First-principles data

compound	space group	system	functional	remark	result
Au1 La1 S1 Sr1 Te2	Cmcm	Na_Sr, 1 in every 6 substituted	r2SCAN	doubtful: the cells may differ in a second way, such as a distortion that only some of them made, so their differences needn't come from the stated change	lattice constant a 4.501 angstrom; lattice parameter b 14.66 angstrom; c lattice constant 10.89 angstrom; ⟨d⟩ from the doped site to its 9 NNs 3.458 angstrom; volumetric strain based on volume per atom 1.677 %
La4CoBi2	I4/mmm	-	SevenNet-l3i5 (machine-learned potential)	-	mean atomic volume 34 Å^3/atom
Co2 La4 Zn3	P2/m	-	PBEsol	-	density of states within about 0.4 eV of the Fermi energy 0.880 states/eV per atom
InGa4Sb5	Imm2	(100) surface, 8.8 Å film	HSE06	-	E_vac − E_CBM 3.8 eV
La3 N1 Se1 Te1 (010)	P2_1/m	8.4 Å slab	r2SCAN	-	density of states within about 0.2 eV of the Fermi energy 0.714 states/eV per atom
Ge1 Ti1 V1 (001)	P4/nmm	14.0 Å slab	r2SCAN+D3(BJ)	-	γ_surf 2.4 J/m^2
Pt7 S8 Sb1	C2	dopants on nearby sites	r2SCAN+rVV10	-	pair interaction energy (negative = attractive) -1.224 eV
Mn1 V3 (110)	Fm-3m	8.2 Å slab	LDA	-	electron work function 4.9 eV
Ag3 Cu1 In3 (10-11)	P6_3/mmc	7.6 Å slab	PBEsol	-	electron work function 4.1 eV
Mo2WPt12	I4/m	-	PET-MAD-S 1.6 (machine-learned potential)	-	polycrystalline shear modulus in the Voigt-Reuss-Hill approximation 108.8 GPa; VRH Young's modulus 285.0 GPa; elastic tensor component C11 372.8 GPa; elastic tensor component C12 175.6 GPa; elastic tensor component C13 199.1 GPa; elastic tensor component C33 353.8 GPa
Bi4 Te1 Y5	I4/m	Y_Bi[0], supercell of 30 atoms	r2SCAN	-	density of states within about 0.4 eV of the Fermi energy 0.447 states/eV per atom
Ag1 Ba2 In7	C222	Zn_In (site 1 of 5), 1 in every 21 substituted	r2SCAN+SOC	-	density of states within about 0.4 eV of the Fermi energy 0.372 states/eV per atom
Cd8 O16 Ti1 Zr3	P2	-	HSE06	-	photon energy at which the absorption coefficient reaches 10 μm⁻¹ 4.359 eV; R(589 nm) 12.04 %; n at 589 nm 2.063; Im(ñ) at 589 nm 0.000; n at 193 nm 2.263; Im(ñ) at 193 nm 0.809
B1 Mg3 N3	P4/mmm	Sb_B, 1 in every 8 substituted	PBEsol	doubtful	substitution energy E_sub 5.6 eV
Hf1 In1 Mn4	F-43m	Ta_Hf, 1 in every 4 substituted	r2SCAN	-	density of states within about 0.4 eV of the Fermi energy 0.604 states/eV per atom; degree of spin polarisation around E_F -5.36 %; total magnetization of the cell 52.7 μB; maximum site-projected spin moment 3.676 μB
As1 Au1 Pd5	P4/mmm	-	HSE06	-	density of states within about 0.4 eV of the Fermi energy 0.353 states/eV per atom